TaRu3 (Pm-3m) by PBEsol → electronic DOS in a window of about ±0.2 eV centered on the Fermi energy 1.096 states/eV per atom, average electron speed at the Fermi level 4.896 10⁵ m/s
Ti (Fm-3m) by PBE → electronic DOS in a window of about ±0.2 eV centered on the Fermi energy 1.643 states/eV per atom, average electron speed at the Fermi level 3.548 10⁵ m/s
orthorhombic CoNiB$_{2}$(100) surface (Pmn2$_{1}$, #31), 5.9 Å film by PBEsol → electronic DOS in a window of about ±0.2 eV centered on the Fermi energy 0.609 states/eV per atom
β-Sn(110) surface, 12.6 Å film by PBE → electronic DOS in a window of about ±0.2 eV centered on the Fermi energy 0.612 states/eV per atom
Ti2NbN3 (P-3m1) by PBEsol → electronic DOS in a window of about ±0.2 eV centered on the Fermi energy 0.429 states/eV per atom
PdTe$_{2}$, (10-10) film, about 10 Å thick, with Se for the outermost Te by PBEsol → electronic DOS in a window of about ±0.2 eV centered on the Fermi energy 0.434 states/eV per atom
ε-Ti$_{2}$N by PBE → electronic DOS in a window of about ±0.2 eV centered on the Fermi energy 0.485 states/eV per atom
1T-CrTe$_{2}$, sheet, 4 layers by LDA → electronic DOS in a window of about ±0.2 eV centered on the Fermi energy 0.596 states/eV per atom, spin polarization near the Fermi level 57.64 %, largest atomic spin magnetic moment 2.563 μB